| formula | symmetry | case | theory | remark | result |
|---|---|---|---|---|---|
| ZnAl2O4 spinel | - | +2.25% uniaxial strain along [111], other dimensions held | GGA-PBEsol | - | ⟨dNN⟩ 1.938 Å; shortest Al nearest-neighbour distance 1.928 Å; maximum first-shell Al–neighbour separation r_max 1.941 Å |
| SnSi2O6 | C222, #21 | +1.6% biaxial strain in the (001) plane, other dimensions held | GGA-PBEsol | - | ⟨dNN⟩ 1.664 Å; shortest Sn nearest-neighbour distance 1.937 Å; maximum first-shell Sn–neighbour separation r_max 1.937 Å |
| HfW2Ge3Si3 | I4mm, #107 | on the lattice of VW2Ge3Si3 | r²SCAN | - | ⟨dNN⟩ 2.587 Å; mean bond length between the Hf site and its 10 nearest neighbours 2.730 Å |
| LuScO3 | P3m1, #156 | on the lattice of GdScO3 | GGA-PBEsol | - | ⟨dNN⟩ 2.175 Å; mean bond length between the Lu site and its 7 nearest neighbours 2.324 Å |
| Sn2S3Se | Imm2, #44 | +2.4% uniaxial strain along [100], other dimensions held | r²SCAN | - | ⟨dNN⟩ 2.603 Å; shortest Sn nearest-neighbour distance 2.576 Å; maximum first-shell Sn–neighbour separation r_max 2.709 Å |
| ε-Ag2V4O11 | - | +3% uniaxial strain along [001], other dimensions held | GGA-PBE | - | ⟨dNN⟩ 1.801 Å; shortest Ag nearest-neighbour distance 2.363 Å; maximum first-shell Ag–neighbour separation r_max 2.496 Å |
| Hf2Zr2C3N | R-3m, #166 | +2.4% biaxial strain in the (0001) plane, other dimensions held | GGA-PBEsol | - | ⟨dNN⟩ 2.325 Å; shortest C nearest-neighbour distance 2.311 Å; maximum first-shell C–neighbour separation r_max 2.368 Å |
| MgZn3O4 | Pmm2, #25 | +1.6% uniaxial strain along [100], other dimensions held | GGA-PBE | - | ⟨dNN⟩ 2.003 Å; shortest Zn nearest-neighbour distance 2.004 Å; maximum first-shell Zn–neighbour separation r_max 2.020 Å |
| Sn2GeSe3 | P-3m1, #164 | +4.5% shear strain between [11-20] and [0001] | GGA-PBE | - | ⟨dNN⟩ 2.889 Å; shortest Sn nearest-neighbour distance 2.951 Å; maximum first-shell Sn–neighbour separation r_max 3.069 Å |
| ScCd2NbO6 | P4/mmm, #123 | on the lattice of ScCd2VO6 | GGA-PBEsol | - | ⟨dNN⟩ 2.045 Å; mean bond length between the Nb site and its 6 nearest neighbours 1.928 Å |
| Bi2GaSbTe6 | - | 2D sheet, on the lattice of Bi2InSbTe6 | r²SCAN | - | ⟨dNN⟩ 2.854 Å; thickness t measured between outermost atomic centres 7.836 Å; mean bond length between the Ga site and its 6 nearest neighbours 3.166 Å |
| W2MoSi6 | C222 | +1.5% uniaxial strain along [100], other dimensions held | GGA-PBEsol | - | ⟨dNN⟩ 2.565 Å; shortest Mo nearest-neighbour distance 2.573 Å; maximum first-shell Mo–neighbour separation r_max 2.671 Å |
| CsCl-type NiMn | - | on the lattice of NiZn | GGA-PBE | - | ⟨dNN⟩ 2.504 Å; mean bond length between the Mn site and its 8 nearest neighbours 2.504 Å |
| WCrO6 | P4/nmm, #129 | on the lattice of WMoO6 | GGA-PBE | doubtful | ⟨dNN⟩ 1.787 Å; mean bond length between the Cr site and its 5 nearest neighbours 1.843 Å |
| ZrSeTe | P6_3mc, #186 | on the lattice of MoSeTe | r2SCAN+D3(BJ) | - | ⟨dNN⟩ 2.700 Å; mean bond length between the Zr site and its 6 nearest neighbours 2.750 Å |
| AgNbCl6 | - | 2D sheet, on the lattice of NaNbCl6 | GGA-PBEsol | - | ⟨dNN⟩ 2.368 Å; thickness t measured between outermost atomic centres 9.139 Å; mean bond length between the Ag site and its 8 nearest neighbours 3.117 Å |
| Al4TeSe2S | P3, #143 | +2% biaxial strain in the (0001) plane, other dimensions held | PBE+D3(BJ) | - | ⟨dNN⟩ 2.452 Å; shortest S nearest-neighbour distance 2.313 Å; maximum first-shell S–neighbour separation r_max 2.359 Å |
| Ge3Si3N8 | C2, #5 | +2.4% uniaxial strain along [001], other dimensions held | DFT-LDA | - | ⟨dNN⟩ 1.768 Å; shortest Si nearest-neighbour distance 1.738 Å; maximum first-shell Si–neighbour separation r_max 1.766 Å |
| SnGeO2 | - | sheet | rev-vdW-DF2 | - | ⟨dNN⟩ 2.014 Å; thickness t measured between outermost atomic centres 8.223 Å; a 3.196 Å; lattice parameter b 4.058 Å; mean bond length between the O site and its 3 nearest neighbours 2.066 Å |
| WHfSe2Te2 | P-6m2, #187 | on the lattice of WMoSe2Te2 | r2SCAN+D3(BJ) | - | ⟨dNN⟩ 2.697 Å; mean bond length between the Hf site and its 6 nearest neighbours 2.842 Å |
| Pt4SSe3Te4 | P3m1, #156 | +2% uniaxial strain along [0001], other dimensions held | PBE+D3(BJ) | - | ⟨dNN⟩ 2.603 Å; shortest Se nearest-neighbour distance 2.556 Å; maximum first-shell Se–neighbour separation r_max 2.584 Å |
| TiSnSe4 | - | 2D sheet, +4.8% biaxial strain in its plane | GGA-PBE | - | ⟨dNN⟩ 2.650 Å; thickness t measured between outermost atomic centres 3.001 Å; shortest Sn nearest-neighbour distance 2.755 Å; maximum first-shell Sn–neighbour separation r_max 2.840 Å |
| CuGa5S8 | P-42m, #111 | - | GGA-PBEsol | doubtful | ⟨dNN⟩ 2.286 Å; mean bond length between the S site and its 3 nearest neighbours 2.308 Å |
| LaCl3 | P6_3/m, #176 | on the lattice of LaBr3 | GGA-PBE | - | ⟨dNN⟩ 3.005 Å; mean bond length between the Cl site and its 11 nearest neighbours 3.466 Å |
| HfZrSe4 | C2/m, #12 | +4.5% shear strain between [010] and [001] | PBE+D3(BJ) | - | ⟨dNN⟩ 2.659 Å; shortest Zr nearest-neighbour distance 2.667 Å; maximum first-shell Zr–neighbour separation r_max 2.704 Å |
| SiTe2 | P-3m1 | on the lattice of VTe2 | PBE+D3(BJ) | - | ⟨dNN⟩ 2.664 Å; mean bond length between the Si site and its 6 nearest neighbours 2.664 Å |
| BiAsSe2Te | R3m | on the lattice of BiSbSe2Te | PBE+D3(BJ) | - | ⟨dNN⟩ 2.849 Å; mean bond length between the As site and its 6 nearest neighbours 2.870 Å |
| ZrO2 | P4_2/nmc, #137 | +1% uniaxial strain along [001], other dimensions held | GGA-PBE | - | ⟨dNN⟩ 2.068 Å; shortest O nearest-neighbour distance 2.068 Å; maximum first-shell O–neighbour separation r_max 2.068 Å |
| NbZrTi2Si4 | Pmmm | +2.4% uniaxial strain along [001], other dimensions held | GGA-PBEsol | - | ⟨dNN⟩ 2.628 Å; shortest Nb nearest-neighbour distance 2.709 Å; maximum first-shell Nb–neighbour separation r_max 3.022 Å |
| VAsBr | - | 2D sheet, +1% biaxial strain in its plane | GGA-PBEsol | - | ⟨dNN⟩ 2.500 Å; thickness t measured between outermost atomic centres 3.229 Å; shortest As nearest-neighbour distance 2.467 Å; maximum first-shell As–neighbour separation r_max 2.467 Å |
| In3AlB2N6 | Cm, #8 | on the lattice of Ga3AlB2N6 | r²SCAN | - | ⟨dNN⟩ 1.668 Å; mean bond length between the In site and its 4 nearest neighbours 2.028 Å |
| Mg2Cd3HgTe6 | Cm, #8 | +3% biaxial strain in the (100) plane, other dimensions held | GGA-PBE | - | ⟨dNN⟩ 2.898 Å; shortest Te nearest-neighbour distance 2.878 Å; maximum first-shell Te–neighbour separation r_max 2.944 Å |